Simulation summary

Calculations on interstitial H in loosely packed, low-density amorphous InGaZnO4 (5.24 g/cm³) (model 7 (168 atoms/cell)) with r2SCAN (remark: a learned potential made the glass; the activation energy is too high, to judge by measurements) yield an activation energy for long-range migration out of the deepest trap site, charge +1 of 1.29 eV.